DFT results

According to optB88-vdW//PBE0-D3(BJ), the gas-phase reaction Al(MeCp)Cl2 → AlHCl2 + cyclo[C(CH2)CHCHCHCH] (remark: the same calculation in ωB97M-V missed its lab check on main-group barriers; the saddle lies below the separated products; a bond opens before this saddle, over an unknown barrier) has a ΔH‡ at 298 K for one step of 167.3 kJ/mol. At the ωB97M-V//PBE0-D3(BJ) level, the gas-phase reaction SbH2(NHtBu) → SbH2(NH2) + Me2C=CH2 (remark: not checked against measurements) shows an enthalpy of activation, ΔH‡, at T = 298 K for one step of 280.2 kJ/mol, a Gibbs free energy of activation at 298 K and 1 bar (one step) of 278 kJ/mol, a Gibbs free energy of activation at 500 K and 1 bar (one step) of 277 kJ/mol and a Gibbs free energy of activation at 700 K and 1 bar (one step) of 277 kJ/mol.